Calculated properties

When a Pt atom (in C8H13Pt; bonded to 4 C, and to N and Ga of the surface) of reacted Pt(MeCp)Me3 (split into C8H13Pt (on Ga and N) and CH3 (on Ga)) on bare GaN(10-10) (coverage 1.01 per nm²) is calculated with HSE06 ΔSCF on r2SCAN+rVV10 geometries (remark: not checked against measurements; other products may be lower; less sure for a transition metal in a compound), the core-level Pt 4f7/2 binding-energy shift (relative to Pt bonded to 8 C in gaseous Pt(MeCp)Me3) is -1.15 eV.